Simulation summary

With r²SCAN, we obtain for Ti3WCoAl5 (P4mm) a density of states within about 0.2 eV of the Fermi energy of 0.668 states/eV per atom.

Calculations on NiPd₂CuSn₂ (Immm, orthorhombic) (on the lattice of NiAu2CuSn2) with GGA-PBEsol yield a density of states within about 0.2 eV of the Fermi energy of 0.628 states/eV per atom.